First-principles data

Compound & System & Theory & Remark & Result \\
\hline
amorphous HfO$_{2}$ surface with an OH density of 6.7 nm⁻² & reaction O-H* + InMe3 → O-InMe2* + CH4 (InMe3 = trimethylindium) at a full inhibitor layer of (dimethylamino)trimethylsilane (bound by SiMe3(NMe2) + H* → SiC3H9* + C2H7N; 2.5 per nm²), less one molecule per cell,, 1.19 nm² supercell, gas pressure 10 Pa & transition-state theory on ωB97M-V//r2SCAN+rVV10 & not checked against measurements; one patch of a glass that a learned potential made; with estimated vibrations & log10 of the net rate per site in s⁻¹, ignoring competing reactions (150 °C) 0.3; log10 of the net rate per site in s⁻¹, ignoring competing reactions (250 °C) -0.1; log10 of the net rate per site in s⁻¹, ignoring competing reactions (350 °C) -0.5 \\
Si0.5Ge0.5(100)-(2×1), with one H on each dimer atom & reaction Ge-H* + Ru(dmbd)(CO)3 → Ge-Ru(CO)3(dmbd·H)* (Ru(dmbd)(CO)3 = tricarbonyl(2,3-dimethylbutadiene)ruthenium), 1.22 nm² cell, gas at 10 Pa & transition-state theory on ωB97M-V//r2SCAN+rVV10 & r2SCAN+rVV10 missed its lab check on sticking probabilities; one random arrangement of the alloy; the product can fall back, so it assumes a further step that takes 1 s; the saddle may be that of another motion & log10 of the net rate per site in s⁻¹, ignoring competing reactions (150 °C) -12.3; log10 of the net rate per site in s⁻¹, ignoring competing reactions (250 °C) -10.3; log10 of the net rate per site in s⁻¹, ignoring competing reactions (350 °C) -10.2; log10 of the net rate per site in s⁻¹, ignoring competing reactions (450 °C) -10.7 \\
TiN(111) with NH adsorbed at full coverage in the would-be N positions of the next layer & reaction N-H* + MoOCl4 → N-MoCl4(OH)*, 0.93 nm² supercell, gas pressure 10 Pa & transition-state theory on rev-vdW-DF2//r2SCAN+rVV10 & this method missed its lab check on sticking probabilities; crowded by its periodic images; the adsorbed molecule is an ion; the product can fall back, so it assumes a further step that takes 1 s & log10 of the net rate per site in s⁻¹, ignoring competing reactions (150 °C) -17.9; log10 of the net rate per site in s⁻¹, ignoring competing reactions (250 °C) -14.6; log10 of the net rate per site in s⁻¹, ignoring competing reactions (350 °C) -12.3; log10 of the net rate per site in s⁻¹, ignoring competing reactions (450 °C) -10.7 \\
clean tungsten (110) surface & reaction Hf(NMe2)4 → Hf(NMe2)3* + NMe2* (Hf(NMe2)4 = tetrakis(dimethylamido)hafnium) at a full inhibitor layer of aniline (bound by aniline → C6H6N* + ½ H2; 2.7 per nm²), less one molecule per cell,, 1.48 nm² supercell, gas pressure 10 Pa & transition-state theory on rev-vdW-DF2//r2SCAN+rVV10 & not checked against measurements; from a constrained structure, not a true saddle; the product can fall back, so it assumes a further step that takes 1 s; with estimated vibrations & log10 of the net rate per site in s⁻¹, ignoring competing reactions (150 °C) -20.0; log10 of the net rate per site in s⁻¹, ignoring competing reactions (250 °C) -20.0; log10 of the net rate per site in s⁻¹, ignoring competing reactions (350 °C) -19.9 \\
clean cobalt (0001) surface & reaction Mo(NtBu)2(NMe2)2 → Mo(NtBu)2(NMe2)* + NMe2* (Mo(NtBu)2(NMe2)2 = bis(tert-butylimido)bis(dimethylamido)molybdenum), 1.47 nm² supercell, gas pressure 10 Pa & transition-state theory on rev-vdW-DF2//r2SCAN+rVV10 & this method missed its lab check on sticking probabilities; crowded by its periodic images; from a constrained structure, not a true saddle; with estimated vibrations & log10 of the net rate per site in s⁻¹, ignoring competing reactions (150 °C) 4.2; log10 of the net rate per site in s⁻¹, ignoring competing reactions (250 °C) 4.1; log10 of the net rate per site in s⁻¹, ignoring competing reactions (350 °C) 4.1; log10 of the net rate per site in s⁻¹, ignoring competing reactions (450 °C) 2.7 \\
clean platinum (111) surface & reaction C5H7O2* + H2 → Hacac + H* at a full inhibitor layer of acetylacetone (enol) (bound by Hacac → C5H7O2* + ½ H2; 2.4 per nm²), 1.67 nm² supercell, gas pressure 10 Pa & transition-state theory on r2SCAN+rVV10 & this method missed its lab check on layers' densities and losses; the loss may only thin the layer; the saddle may be that of another motion & log10 of the net rate per site in s⁻¹, ignoring competing reactions (150 °C) -0.5; log10 of the net rate per site in s⁻¹, ignoring competing reactions (250 °C) 0.3; log10 of the net rate per site in s⁻¹, ignoring competing reactions (350 °C) 0.8; log10 of the net rate per site in s⁻¹, ignoring competing reactions (450 °C) 1.2 \\
α-cristobalite SiO$_{2}$(101) surface with 4.9 Si-H groups per nm² & reaction Si-H* + HfCp(NMe2)3 → Si-NMe2* + HfH(C5H5)(NMe2)2 (HfCp(NMe2)3 = (cyclopentadienyl)tris(dimethylamido)hafnium), 1.63 nm² supercell, gas pressure 10 Pa & transition-state theory on HSE06-D3(BJ)//r2SCAN+rVV10 & r2SCAN+rVV10 missed its lab check on sticking probabilities & log10 of the net rate per site in s⁻¹, ignoring competing reactions (150 °C) -4.8; log10 of the net rate per site in s⁻¹, ignoring competing reactions (250 °C) -4.8; log10 of the net rate per site in s⁻¹, ignoring competing reactions (350 °C) -4.7; log10 of the net rate per site in s⁻¹, ignoring competing reactions (450 °C) -4.7 \\
wurtzite CoO(0001) with 5.7 bridging OH per nm² (a model of cobalt's native oxide) & reaction HfCl4 → HfCl3* + Cl* at a full inhibitor layer of butylphosphonic acid (bound by BuPO3H2 → PC4H10O3* + H*; 2.8 per nm²), 1.40 nm² cell, gas at 10 Pa & transition-state theory on r2SCAN+rVV10 & not checked against measurements; a higher saddle may lie on the way; from a constrained structure, not a true saddle; other bonds change too; the product can fall back, so it assumes a further step that takes 1 s; with estimated vibrations & log10 of the net rate per site in s⁻¹, ignoring competing reactions (150 °C) 3.2; log10 of the net rate per site in s⁻¹, ignoring competing reactions (250 °C) 2.7; log10 of the net rate per site in s⁻¹, ignoring competing reactions (350 °C) 0.5 \\
clean ruthenium (0001) surface & reaction HfCl4 → HfCl3* + Cl* at a full inhibitor layer of butylsilane (bound by SiH3(nBu) → SiC4H10* + H2; 6.3 per nm²), less one molecule per cell,, 1.57 nm² supercell, gas pressure 10 Pa & transition-state theory on rev-vdW-DF2//r2SCAN+rVV10 & not checked against measurements; from a constrained structure, not a true saddle; the inhibitors move aside, over an unknown barrier; the product can fall back, so it assumes a further step that takes 1 s; the reference layer relaxed to a lower form; the top may be a constrained point on the way into the layer; with estimated vibrations & log10 of the net rate per site in s⁻¹, ignoring competing reactions (150 °C) -28.2; log10 of the net rate per site in s⁻¹, ignoring competing reactions (250 °C) -23.5; log10 of the net rate per site in s⁻¹, ignoring competing reactions (350 °C) -21.7 \\
Si(100)-2×1 fully covered by H–Si–Si–OH dimers with the same orientation along the row & reaction Si-H* + Ru(tmm)(CO)3 → Si-Ru(CO)3(tmm·H)* (Ru(tmm)(CO)3 = tricarbonyl(trimethylenemethane)ruthenium) at a full inhibitor layer of (dimethylamino)trimethylsilane (bound by SiMe3(NMe2) + H* → SiC3H9* + C2H7N; 3.4 per nm²), less one molecule per cell,, 1.18 nm² supercell, gas pressure 10 Pa & transition-state theory on r2SCAN+rVV10 & not checked against measurements; the product can fall back, so it assumes a further step that takes 1 s; with estimated vibrations & log10 of the net rate per site in s⁻¹, ignoring competing reactions (150 °C) -27.8; log10 of the net rate per site in s⁻¹, ignoring competing reactions (250 °C) -24.3; log10 of the net rate per site in s⁻¹, ignoring competing reactions (350 °C) -22.7 \\
bare Mo(110) & reaction Al(iBu)3 → Al(iBu)2* + iBu* (Al(iBu)3 = triisobutylaluminium) at a full inhibitor layer of aniline (bound by aniline → C6H6N* + ½ H2; 2.6 per nm²), less one molecule per cell,, 1.54 nm² cell, gas at 10 Pa & transition-state theory on optB88-vdW//r2SCAN+rVV10 & not checked against measurements; the product can fall back, so it assumes a further step that takes 1 s; with estimated vibrations & log10 of the net rate per site in s⁻¹, ignoring competing reactions (150 °C) -0.5; log10 of the net rate per site in s⁻¹, ignoring competing reactions (250 °C) -0.5; log10 of the net rate per site in s⁻¹, ignoring competing reactions (350 °C) -1.7 \\
wurtzite-phase ZnO(0001) hydroxylated to a coverage of 5.6 bridge-bonded OH per nm² & reaction O-H* + Hf(NMe2)4 → O-Hf(NMe2)3* + HNMe2 (Hf(NMe2)4 = tetrakis(dimethylamido)hafnium) at a full inhibitor layer of (dimethylamino)trimethylsilane (bound by SiMe3(NMe2) + H* → SiC3H9* + C2H7N; 2.8 per nm²), less one molecule per cell,, 1.44 nm² supercell, gas pressure 10 Pa & transition-state theory on rev-vdW-DF2//r2SCAN+rVV10 & not checked against measurements; other bonds change too; the polar slab has an unscreened field; with estimated vibrations & log10 of the net rate per site in s⁻¹, ignoring competing reactions (150 °C) 0.6; log10 of the net rate per site in s⁻¹, ignoring competing reactions (250 °C) -0.9; log10 of the net rate per site in s⁻¹, ignoring competing reactions (350 °C) -2.0 \\
hydroxylated hexagonal La2O3(0001), with 10.0 OH per nm² & reaction [C6H5N]H* + Hf(NMe2)4 → [C6H5N]Hf(NMe2)3* + HNMe2 (Hf(NMe2)4 = tetrakis(dimethylamido)hafnium) at a full inhibitor layer of aniline (bound by aniline + OH* → C6H6N* + H2O; 3.3 per nm²), less one molecule per cell,, 1.20 nm² cell, gas at 10 Pa & transition-state theory on HSE06-D3(BJ)//r2SCAN+rVV10 & not checked against measurements; the slab has a lower form; the surface has many forms, and lower ones may exist; with estimated vibrations & log10 of the net rate per site in s⁻¹, ignoring competing reactions (150 °C) -8.1; log10 of the net rate per site in s⁻¹, ignoring competing reactions (250 °C) -7.4; log10 of the net rate per site in s⁻¹, ignoring competing reactions (350 °C) -7.3 \\
amorphous Si3N4 with 4.3 NH2 and 4.3 NH per nm² & reaction [C7H5O2]* + Hf(NMe2)4 → NMe2* + [C7H5O2]Hf(NMe2)3 (Hf(NMe2)4 = tetrakis(dimethylamido)hafnium) at a full inhibitor layer of benzoic acid (bound by PhCOOH + NH2* → C7H5O2* + NH3; 4.3 per nm²), less one molecule per cell,, 1.16 nm² cell, gas at 10 Pa & transition-state theory on r2SCAN+rVV10 & not checked against measurements; from a constrained structure, not a true saddle; its edge-sharing tetrahedra may be unusually reactive; one patch of a glass that a learned potential made; the final products' energy is unknown; the slab has a lower form; with estimated vibrations & log10 of the net rate per site in s⁻¹, ignoring competing reactions (150 °C) -50.1; log10 of the net rate per site in s⁻¹, ignoring competing reactions (250 °C) -41.8; log10 of the net rate per site in s⁻¹, ignoring competing reactions (350 °C) -36.2 \\
Ru(C$_{6}$H$_{6}$)(chd)-exposed amorphous TiO$_{2}$ (4.1 OH·nm⁻²) carrying O-Ru(C$_{6}$H$_{6}$)(chd·H)* from reaction with O-H* & reaction Ru(C6H6)(chd·H)* + H2 → RuH(C6H6)* + chd·H2, 1.46 nm² supercell, gas pressure 10 Pa & transition-state theory on r2SCAN+rVV10 & not checked against measurements; a lower path may exist; one patch of a glass that a learned potential made & log10 of the net rate per site in s⁻¹, ignoring competing reactions (150 °C) -7.4; log10 of the net rate per site in s⁻¹, ignoring competing reactions (250 °C) -5.0; log10 of the net rate per site in s⁻¹, ignoring competing reactions (350 °C) -3.4; log10 of the net rate per site in s⁻¹, ignoring competing reactions (450 °C) -2.2 \\
clean rhodium (111) surface & reaction Ru(EtCp)2 → C14H17Ru* + H* (by C-H scission; Ru(EtCp)2 = bis(ethylcyclopentadienyl)ruthenium) at a full inhibitor layer of aniline (bound by aniline → C6H6N* + ½ H2; 3.0 per nm²), less one molecule per cell,, 0.99 nm² supercell, gas pressure 10 Pa & transition-state theory on optB88-vdW//r2SCAN+rVV10 & not checked against measurements; assumes that the H is carried off; its electronic state is in doubt; r2SCAN+rVV10's magnetism here may be an artefact; with estimated vibrations & log10 of the net rate per site in s⁻¹, ignoring competing reactions (150 °C) 4.2; log10 of the net rate per site in s⁻¹, ignoring competing reactions (250 °C) 4.1; log10 of the net rate per site in s⁻¹, ignoring competing reactions (350 °C) 4.0 \\
clean copper (111) surface & reaction HfI4 → HfI3* + I* at a full inhibitor layer of acetic acid (bound by AcOH → C2H3O2* + ½ H2; 6.7 per nm²), less one molecule per cell,, 1.48 nm² supercell, gas pressure 10 Pa & transition-state theory on rev-vdW-DF2//r2SCAN+rVV10 & not checked against measurements; from a constrained structure, not a true saddle; the inhibitors move aside, over an unknown barrier; the top may be a constrained point on the way into the layer; with estimated vibrations & log10 of the net rate per site in s⁻¹, ignoring competing reactions (150 °C) -4.7; log10 of the net rate per site in s⁻¹, ignoring competing reactions (250 °C) -4.0; log10 of the net rate per site in s⁻¹, ignoring competing reactions (350 °C) -3.5 \\
AlN(0001), with NH2 on three in four of the top Al atoms and NH3 on the rest, carrying the product of N-H* + MoO2Br2 → N-MoO2Br* + HBr & reaction MoO2Br* + H2 → MoHOBr(OH)*, 1.00 nm² cell, gas at 10 Pa & transition-state theory on HSE06-D3(BJ)//r2SCAN+rVV10 & not checked against measurements; the adsorbed and transition states count from slightly different forms of the surface; the polar slab has an unscreened field; the precursor's own reaction is doubtful; the product can fall back, so it assumes a further step that takes 1 s; the reference surface relaxed to a lower form; with estimated vibrations & log10 of the net rate per site in s⁻¹, ignoring competing reactions (150 °C) -18.7; log10 of the net rate per site in s⁻¹, ignoring competing reactions (250 °C) -17.0; log10 of the net rate per site in s⁻¹, ignoring competing reactions (350 °C) -15.9; log10 of the net rate per site in s⁻¹, ignoring competing reactions (450 °C) -15.1 \\